We ran DFT-HSE06 on Ca2Eu2Bi2O (space group I4/mmm, No. 139) and found that its calculated band gap is 0.63 eV.
We ran DFT-HSE06 on TmAlS3 (space group Ama2, No. 40) (remark: 4f levels left out) and found that its calculated band gap is 3.39 eV.
When BaCu(PO4)Cl (space group P212121, No. 19) is calculated with DFT-r2SCAN, the calculated band gap is 1.50 eV.
When KFeCrF6 (space group C2/c) is calculated with DFT-HSE06, the calculated band gap is 3.55 eV.
When CuMnIrS4 (space group Imma, No. 74) is calculated with DFT-HSE06, the calculated band gap is 0.00 eV.
We ran r2SCAN+rVV10 on RbGaBiH (space group P3m1, No. 156) and found that its calculated band gap is 0.12 eV.
We ran DFT-HSE06 on In2NpSbO8 (space group Cmmm) and found that its calculated band gap is 3.15 eV.
We ran DFT-HSE06 on Gd2SeCl4 (space group C2/c) and found that its calculated band gap is 4.00 eV.
When Ba2Pt4GaSn3 (space group P-4m2, No. 115) is calculated with DFT-r2SCAN, the calculated band gap is 0.00 eV.
We ran DFT-HSE06 on Li2CuCo2O6 (space group C2/m, No. 12) and found that its calculated band gap is 1.37 eV.
When In4SnTe7 (space group Pmn21) is calculated with DFT-HSE06, the calculated band gap is 1.53 eV.
When Cu2ZrSe2S (space group C2/m, No. 12) is calculated with DFT-HSE06, the calculated band gap is 1.10 eV.